DFT results

Within DFT-LDA, 2H-SnS2 is found to have an enthalpy of formation of -0.50 eV atom⁻¹. Experimentally, SnS2 (P-3m1) has a formation enthalpy of -167 kJ/mol (298 K). Within PET-OMat-S (machine-learned potential), Fe2YLaCSi2 (Cm, monoclinic) is found to have an enthalpy of formation of -0.64 eV atom⁻¹. Within HSE06 hybrid DFT, V3BC3 (Imm2, orthorhombic) is found to have an enthalpy of formation of -0.07 eV atom⁻¹. Within DFT (PBEsol), SnIr7 (Fm-3m, cubic) is found to have an enthalpy of formation of 0.03 eV atom⁻¹. Within DFT-LDA, Co3TaSi5 (Imm2, orthorhombic) (remark: doubtful: it includes the strain energy of another functional's geometry) is found to have an enthalpy of formation of -0.53 eV atom⁻¹. Within HSE06 hybrid DFT, SrNa2SiSe4 (I-42m, tetragonal) is found to have an enthalpy of formation of -1.26 eV atom⁻¹. Within TPSS, PtY2 (Pnma, orthorhombic) (remark: doubtful: it includes the strain energy of another functional's geometry) is found to have an enthalpy of formation of -0.88 eV atom⁻¹. Within DFT-LDA, CdGeAl2O5 (P3m1, trigonal) (remark: doubtful: it includes the strain energy of another functional's geometry) is found to have an enthalpy of formation of -2.12 eV atom⁻¹.